We ran DFT-LDA on a Ni substitutional on Cu (next to 12 Cu) in AgCu<sub>4</sub> (I4/mmm) (on 1 of 20 sublattice sites) (remark: doubtful: it includes the strain energy of another functional's geometry) and found that its substitutional energy is -0.03 eV.